DFT results

Formula  Theory  Remark  Work of separation [J m-2]  Work of adhesion (capped at twice the metal surface energy) [J m-2]  Wetting angle [degrees]
Cu(111) in contact with fluorite-structured PbF2(111)  r2SCAN+rVV10  this method failed a lab check: a work of adhesion's change between two substrates  0.65  0.65  130